Calculated properties

We ran rev-vdW-DF2 on Mo2S3Te (P3m1) (+1% uniaxial strain along [11-20]) (remark: doubtful: the gap is so narrow that the bands may be crossed or inverted) and found that its calculated electronic band gap is 0.11 eV.
When AgBiO2 (P4mm) is calculated with HSE06@PBE, the calculated electronic band gap is 1.15 eV.